Within r2SCAN, N at a vacancy trap on the Al sublattice of tetragonal NbAl3 (niobium trialuminide) [I4/mmm] (lowest-energy Al site, N coordinated by 3 Al and 2 Nb) is found to have an energy quantum of the softest of the three localised nitrogen vibrations with the host held fixed of 51 meV, a second-lowest of the three local vibrational mode energies of N (host atoms fixed) of 56 meV and a highest N vibrational frequency ħω in the rigid-lattice approximation of 86 meV.